Calculated properties

[DFT-r2SCAN] CdZn4O5 in R3m, +3% biaxial strain in the (0001) plane: computed bandgap energy = 0.7 eV
[DFT-PBEsol] Cd5S4Se in No. 82: CBM effective mass = 0.10 mₑ